compound  symmetry  case  method  result
Li4(O2)3  Cc  (110)-oriented surface, top layer 2 Li, then O and, on the other side, top layer LiO, then O, O and Li  r2SCAN  mean surface excess energy per unit area 0.47 J/m2; average of the principal surface stresses (mean of both faces, tension positive) 0.1 N/m
WCo7  P-6m2  (10-11)-oriented surface, top layer 2 Co, then WCo and, on the other side, top layer 2 Co, then 2 Co and WCo  r2SCAN  mean surface excess energy per unit area 2.72 J/m2; average of the principal surface stresses (mean of both faces, tension positive) 1.5 N/m
Fe6GaSi  P4/mmm  (001) surface, ending in FeGa over 2 Fe and, on the other side, ending in 2 Fe over FeSi  r2SCAN  mean surface excess energy per unit area 2.19 J/m2; average of the principal surface stresses (mean of both faces, tension positive) 3.7 N/m
α-NbPd3  -  (001)-oriented surface, top layer NbPd, then 2 Pd and, on the other side, top layer 2 Pd, then NbPd  r2SCAN  mean surface excess energy per unit area 2.18 J/m2; average of the principal surface stresses (mean of both faces, tension positive) 2.0 N/m
ZrAgAl  P-6m2  (10-11) surface, ending in Ag over Zr and, on the other side, ending in Al over Zr  r2SCAN  mean surface excess energy per unit area 1.54 J/m2; average of the principal surface stresses (mean of both faces, tension positive) 0.8 N/m
rhombohedral alite (Ca3SiO5)  -  (01-12)-oriented surface, top layer O, then O and 2 O and, on the other side, top layer O, then 2 O  r2SCAN  mean surface excess energy per unit area 1.17 J/m2; average of the principal surface stresses (mean of both faces, tension positive) 1.3 N/m
PbTaS2  P63/mmc  (10-11) surface, ending in Pb over S and, on the other side, ending in S over S and Ta  r2SCAN  mean surface excess energy per unit area 1.07 J/m2; average of the principal surface stresses (mean of both faces, tension positive) 0.2 N/m
Cu2ZnGeTe4  I-42m  (112)-oriented surface, top layer Cu2ZnGe, then 2 Te and, on the other side, top layer 2 Te, then 2 Te and Cu2ZnGe  r²SCAN+rVV10  mean surface excess energy per unit area 0.52 J/m2; average of the principal surface stresses (mean of both faces, tension positive) 0.5 N/m
Ba4Au3Si20  Pm-3n  (100)-oriented surface, top layer Ba3Au2Si4, then 2 Si and, on the other side, top layer 2 Si, then 4 Si  r2SCAN  mean surface excess energy per unit area 1.03 J/m2; average of the principal surface stresses (mean of both faces, tension positive) -0.3 N/m
Y4PdAu3  Pmm2  (011) surface, ending in Au over Y, Y, Au and Pd and, on the other side, ending in Au over Y  r2SCAN  mean surface excess energy per unit area 1.38 J/m2; average of the principal surface stresses (mean of both faces, tension positive) 0.4 N/m
Hf2Pd  I4/mmm  (001)-oriented surface, top layer Pd, then Hf and, on the other side, top layer Hf, then Hf  r2SCAN  mean surface excess energy per unit area 1.87 J/m2; average of the principal surface stresses (mean of both faces, tension positive) 1.3 N/m
Si2Se3S  Cm  (20-1) surface, ending in Se over S and, on the other side, ending in Se over Se and 2 Si  r²SCAN+rVV10  mean surface excess energy per unit area 0.12 J/m2; average of the principal surface stresses (mean of both faces, tension positive) 0.0 N/m
Bi2IrO6  Pc  (100)-oriented surface, top layer half a layer of O, then O, Ir, O, O and Bi and, on the other side, top layer half a layer of O, then Bi  r2SCAN  mean surface excess energy per unit area 1.06 J/m2; average of the principal surface stresses (mean of both faces, tension positive) -0.1 N/m
LaPt5  P6/mmm  (10-11)-oriented surface, top layer half a layer of Pt, then Pt and Pt and, on the other side, top layer half a layer of Pt, then LaPt2  r2SCAN  mean surface excess energy per unit area 1.81 J/m2; average of the principal surface stresses (mean of both faces, tension positive) 1.9 N/m
Fe2MnGa  I4/mmm  (101)-oriented surface, top layer Mn, then Fe and, on the other side, top layer Fe, then Ga  r2SCAN  mean surface excess energy per unit area 2.01 J/m2; average of the principal surface stresses (mean of both faces, tension positive) 1.9 N/m
Cu3VTe3Se  R3m  (0001)-oriented surface, top layer V, then 3 Te and, on the other side, top layer 3 Cu, then Se  r2SCAN  mean surface excess energy per unit area 0.57 J/m2; average of the principal surface stresses (mean of both faces, tension positive) 0.2 N/m
Ti15TaO32  P-4m2  (201)-oriented surface, top layer 8 O, then Ti7Ta and, on the other side, top layer 8 O, then 8 Ti  r²SCAN+U  mean surface excess energy per unit area 0.84 J/m2; average of the principal surface stresses (mean of both faces, tension positive) 2.1 N/m
FePt2Cu  P4/mmm  (001) surface, ending in FeCu over 2 Pt and, on the other side, ending in 2 Pt over FeCu  r2SCAN  mean surface excess energy per unit area 2.38 J/m2; average of the principal surface stresses (mean of both faces, tension positive) 2.3 N/m
Zr2RuAl3  P6_3/mmc  (0001)-oriented surface, top layer 3 Al, then Zr and, on the other side, top layer Zr, then Ru  r2SCAN  mean surface excess energy per unit area 2.17 J/m2; average of the principal surface stresses (mean of both faces, tension positive) 2.9 N/m
CrNbS5  P2_1/m  (20-1)-oriented surface, top layer S, then Cr, 2 S (out of NbS2), S, S, Nb (out of NbS2) and Cr and, on the other side, top layer 2 S (out of NbS2), then Nb (out of NbS2), S, S, S and Cr  r²SCAN+rVV10  mean surface excess energy per unit area 0.46 J/m2; average of the principal surface stresses (mean of both faces, tension positive) 0.5 N/m
Y3Co2Ge4  C2/m  (100)-oriented surface, top layer Ge, then Y and, on the other side, top layer Y, then Ge  r2SCAN  mean surface excess energy per unit area 1.32 J/m2; average of the principal surface stresses (mean of both faces, tension positive) 1.2 N/m
AlPSe3S  P1  (1-11)-oriented surface, top layer half a layer of Se, then AlP and, on the other side, top layer half a layer of Se, then S  r²SCAN+rVV10  mean surface excess energy per unit area 0.57 J/m2; position of filled surface states above the valence band edge 0.74 eV; average of the principal surface stresses (mean of both faces, tension positive) 0.0 N/m
PbPt2O4  P-1  (10-1)-oriented surface, top layer half a layer of Pb, then O  r2SCAN  mean surface excess energy per unit area 1.21 J/m2; average of the principal surface stresses (mean of both faces, tension positive) 0.9 N/m
CaLaPtCu  Amm2  (011)-oriented surface, top layer half a layer of La, then Ca and, on the other side, top layer half a layer of La, then Cu  r2SCAN  mean surface excess energy per unit area 1.03 J/m2; average of the principal surface stresses (mean of both faces, tension positive) 0.8 N/m